Computed values

Calculations on Mg$_2$CdS$_3$ in Fdd2, #43 with r²SCAN+rVV10 yield a magnetic moment of 0.0 μB/atom. With r2SCAN meta-GGA, we obtain for Nb$_{16}$H in P$\bar{4}$m2, #115 (ISPIN = 1) a formation energy of 0.0 eV/atom. With r²SCAN+rVV10, we obtain for KTlS in P21/m a volume of 31 Å³/atom. With r²SCAN+rVV10, we obtain for Ni3Bi2S2 in I213 a formation energy of -0.3 eV/atom. Calculations on ErCuAs$_2$ in P4/nmm, #129 with r2SCAN meta-GGA yield a bulk modulus of 100 GPa. Calculations on orthorhombic silicon diarsenide in Pbam, #55 with DD-r²SCANH with spin-orbit coupling yield an excess of the least direct gap over the band gap by DD-r2SCANH of 0.14 eV. Calculations on the (110) surface of NbNi2B2 in I4/mmm with r2SCAN meta-GGA yield a surface energy of 3.0 J/m2. Calculations on the K$_3$Ca$_2$F$_7$(110) surface in I4/mmm, #139 with r²SCAN+rVV10 (remark: perhaps lowered by a distortion) yield a surface energy of 0.5 J/m2. Calculations on wolframite indium niobate with derived from HSE06, and from the study of self-trapping (r²SCAN, with the carrier's self-interaction removed), with any spin-orbit correction yield a calculated band gap, with any spin-orbit shift, less the depth of the self-trapped hole's level of 3.13 eV. Calculations on Sc$_6$Ru$_7$Ga$_{16}$ in Fm$\bar{3}$m, #225 with r²SCAN+rVV10 yield a formation energy of -0.6 eV/atom. With r2SCAN meta-GGA, we obtain for Li3RuO4 in P2/c a largest atomic moment of 1.44 μB, a magnetisation of 0.00 T and a lead of parallel spins over the best other order of -28 meV per magnetic atom. With r²SCAN+rVV10, we obtain for Ba$_5$GaI$_4$ in I4/m, #87 a volume of 43 Å³/atom. Calculations on InGe$_2$Bi in I$\bar{4}$2d, #122 with r²SCAN+rVV10 yield a volume of 30 Å³/atom. Calculations on Sr$_2$Al$_6$O$_{11}$ in Pnnm, #58 with HSE06 hybrid DFT yield a calculated least direct gap of 5.93 eV. With r2SCAN meta-GGA, we obtain for the (010) surface of NiGeSb in P21/c (no spin) a work function of 4.6 eV. Calculations on CaFe2P2 in I4/mmm with DFT (PBEsol) yield a shear modulus of 97 GPa and a Young's modulus of 225 GPa.